1. In-doped wurtzite Al0.67Sc0.33N with In on 2.08% of cation sites, stress-free, one quasi-random Al31Sc16InN48 cell, single domain: r2SCAN+rVV10 (remark: not checked against measurements) piezoelectric constant e33 2.50 C/m², piezoelectric constant e31 -0.74 C/m², piezoelectric constant e15 -0.25 C/m², piezoelectric constant e31,f of a clamped film -2.34 C/m²
2. Mo2N in I41/amd, randomly distributed O_N substitutional defects, 6.2 per 100 lattice sites, or 19% of the N sites, atoms at rest, averaged over directions: LDA + Kubo-Greenwood on PBEsol geometries (remark: not checked against measurements; the perfect host distorts too; even the perfect host changes shape in PBEsol, so it may not keep this structure) residual resistivity 49.9 μΩ cm, residual resistivity per defect concentration 8.0 μΩ cm per % of sites
3. SiO2 on (110)-oriented Si0.75Ge0.25 strained to match the silicon lattice, O atom (bonded to 2 Si at 1.62 to 1.63 Å with an angle of 131°; 5.9 Å into the amorphous SiO2 from the interface) in a stack: PBEsol ΔSCF on HSE06 geometries (remark: atoms' shifts narrowly missed their lab check; one small model of the interface) core-level O 1s binding-energy shift (relative to the mean line inside the amorphous SiO2) 0.07 eV, initial-state part of the O 1s shift (relative to the mean line inside the amorphous SiO2) 0.05 eV, final-state (screening) part of the O 1s shift (relative to the mean line inside the amorphous SiO2) 0.02 eV
4. Si(111) surface with each topmost Si atom bonded to one F atom, etch step (*Si)2SiF2 + H2O(g) → (*Si)SiF2(OH) + *SiH (H2O breaking the Si-Si back bond; once the site has reacted with 1 F2), 1.15 nm² cell: r2SCAN+rVV10 (remark: an adsorbed atom starts beneath the surface; its k-points omit Γ, so the gap may be too wide; the saddle covers only a later part of the step) theoretical gap of the thin slab with its surface states (at the transition state) 0.98 eV